Computed values

WC gives Ag3TeSeS2F [Cm] (remark: doubtful: it includes the strain energy of another functional's geometry) a ΔE_mix vs. R3m Ag3TeS3F and R3m Ag3TeSe3F of -4.527 meV per atom.